[HSE06 ΔSCF on r2SCAN+rVV10 geometries] clean α-Al₂O₃(0001) surface, surface Al atom (bonded to 3 O, and to Cl of the adsorbate; 0.3 Å above the adsorbate-free surface's top heavy atom) beside intact adsorbed MoOCl4, coverage 0.73 per nm² (remark: its lab check passed, but had no case like this; partly dissociated, with a bond stretched by over 18%; its calibration, in a metal, may not carry over; a bond of the surface opens): binding energy E_b of the aluminum 2p3/2 level with respect to the vacuum level of the surface without adsorbates (calibrated to one measured line) = 78.72 eV